Compound & Symmetry & Case & experiment & Functional & Remark & Result \\
\hline
PtPdSi2 & #31 & -1% uniaxial deformation along [010] & - & DFT (PBE) & - & cell parameter a 3.577 angstrom; cell length b 5.577 angstrom; unit cell dimension c 6.078 angstrom; crystal density 9.797 g/cm³; ⟨dNN⟩ 2.441 angstrom; shortest Si nearest-neighbour distance 2.431 angstrom \\
Sn2PtSe6 & #164 & -2.4% uniaxial deformation along [11-20] & - & PBE+D3(BJ) & - & strain energy 4.195 meV per atom; uniaxial stress (tension positive) -2.429 GPa \\
WReSSe3 & #156 & - & - & DFT (PBEsol) & - & net magnetization 0.05 Bohr magnetons per atom \\
InGaAl2S6 & #146 & - & - & BLYP & - & calculated bandgap 1.17 eV \\
Zr3Ge3N8 & #146 & - & - & HSE06@PBE & - & calculated lowest direct bandgap 3.527 eV \\
w-InN & - & - & band gap = 0.68 eV (300 K, direct) & hybrid DFT (HSE06) & - & calculated lowest direct bandgap 0.595 eV \\
HfTiO4 & #119 & - & - & DFT (LDA) & doubtful & lowest optical phonon frequency at Γ (imaginary shown as negative) -46.31 cm-1 \\
CoCrS2Cl2 & - & sheet & - & DFT (PBEsol) & - & formation energy -0.73 eV per atom \\